[RPBE//r²SCAN+rVV10] Si(111) with one H bonded to every outermost Si atom, etch step H2O2(g) → H2O (near the surface, with no covalent bond to it) + O (on a further Si and a further H), with the surface's Si-H parted (the first reaction of H2O2 near the Si-H end group's bond of (*Si)3SiH), surface unit cell of 1.15 nm² (remark: not checked against measurements): adsorption energy before reaction (negative if bound) = 0.10 eV, energy of reaction, separated reactants to product = -3.93 eV
[HSE06-D3(BJ)//r²SCAN+rVV10 with a ωB97M-V cluster correction] noncrystalline SiO2 surface with 4.1 OH per 100 Å², etch step (*O)Si(OH)3 + H2O(g) → *OH + Si(OH)4(g) (H2O breaking the last Si-O back bond, with a neighbouring group of the surface as the proton's relay; once the site has reacted with 2 H2O), at the Si atom initially coordinated to four O atoms at 1.62, 1.63, 1.63 and 1.63 Å, breaking the 1.63 Å bond, 1.45 nm² supercell (remark: not checked against measurements; one patch of a glass that a learned potential made; one site of one small amorphous model; the surface is metastable, as it has a lower form): reactant adsorption energy (negative if bound) = -0.69 eV, energy of reaction for infinitely separated reactants and products = 0.81 eV, reaction energy from separated reactants to adsorbed products = -0.12 eV, desorption energy E_des of the volatile product = 0.93 eV